With r²SCAN, we obtain for CaLa$_{5}$Se$_{8}$ (space group I$\bar{4}$) (remark: the crystal is unstable) an energy released on reaction with solid magnesium of 0.35 eV per Mg atom.